Calculated properties

Formula  Space group  Case  Functional  Remark  Result
Y₃Pd₄Ga₄  No. 12  neutral point defect V_Pd (6-fold site), 33 atoms per supercell  HSE06  doubtful: the average over energy may be far from the value at the Fermi level itself, and can even change the other way  average DOS within approximately ±0.4 eV of the Fermi level 0.454 states/eV per atom
Ta₃MoN₂  No. 156  point defect C_N (next to 6 Ta), 1/8 substitution  GAM  -  average DOS within approximately ±0.4 eV of the Fermi level 0.514 states/eV per atom
Ti₄InN  No. 11  point defect Cd_In, 1/4 substitution  GGA-PBEsol  -  average DOS within approximately ±0.4 eV of the Fermi level 0.876 states/eV per atom
TiHf₅NbC₇  No. 8  neutral point defect V_C (site 5 of 7), 42 atoms per supercell  r²SCAN  -  average DOS within approximately ±0.4 eV of the Fermi level 0.196 states/eV per atom
Ni2GaO4  I41/amd  Zn substituting for Ga, 1 in 4  r²SCAN  -  average DOS within approximately ±0.4 eV of the Fermi level 0.399 states/eV per atom; DOS spin polarization near E_F 98.46 %; M_tot per cell 11 μB; highest spin moment of any atom 1.256 μB
PdPtAg7  P-6  -  r²SCAN  -  average DOS within approximately ±0.4 eV of the Fermi level 0.313 states/eV per atom; ΔH_mix relative to Pd₂Ag₇ (P6̄2m) and Pt₂Ag₇ (P6̄2m) -0.523 meV atom⁻¹
ZrPdZn₁₁  No. 2  neutral point defect V_Zn (next to 2 Pd and 8 Zn), 26 atoms per supercell  r²SCAN+D3(BJ)-ATM  -  average DOS within approximately ±0.4 eV of the Fermi level 0.329 states/eV per atom
L12 VPd₃  -  point defect Pb_V, 25% Pb-doped  HSE06  not the ground state  average DOS within approximately ±0.4 eV of the Fermi level 0.477 states/eV per atom; DOS spin polarization near E_F 40.59 %; M_tot per cell 5.892 μB; highest spin moment of any atom 2.091 μB